crystal, symmetry, theory, result
Sr5Pd2Au2, #64, r2SCAN, DOS at the Fermi level 0.48 per eV per atom
C11H12OS2, #2, r²SCAN+rVV10, electron effective mass 12.00 mₑ
Y2FeRh4B4, #69, r2SCAN, avg. Bader vol. (Y) 14.1 Å³; avg. Bader vol. (Fe) 12.3 Å³; avg. Bader vol. (Rh) 16.4 Å³; avg. Bader vol. (B) 9.1 Å³
TaNb4W3, Pmna, r2SCAN, Nb–Nb nearest-neighbor distance 2.79 Å; closest Nb–W contact distance 2.79 Å; W–W nearest-neighbor distance 2.80 Å; closest Ta–W contact distance 2.82 Å
WRuIr2, Ama2, r2SCAN, "resistivity × MFP, worst axis 14.5 ×10⁻¹⁶ Ω m²"
Mg2Ag2Zn, #12, r2SCAN, plasma energy ħω_p 7.51 eV; root mean square (RMS) electron velocity on the Fermi surface 12.1 ×10⁵ m/s; interconnect figure of merit ρλ 11.0 ×10⁻¹⁶ Ω m²; lowest Drude plasma frequency 6.92 eV; plasma frequency along the direction where it is highest 7.98 eV; ρλ product along the best axis 9.73 ×10⁻¹⁶ Ω m²
SrMnPF, P4/nmm, r2SCAN, ratio of bulk to shear moduli (K/G) 1.56; longitudinal acoustic velocity 5.15 km/s; transverse sound velocity 3.03 km/s; mean sound speed 3.36 km/s; ΘD 380 K; minimum lattice thermal conductivity 0.90 W/(m K)
iron diantimonide (FeSb2), #140, r2SCAN, reflectivity (450 nm) 61 %; reflectivity (550 nm) 62 %; reflectivity (633 nm) 65 %; reflectivity (650 nm) 65 %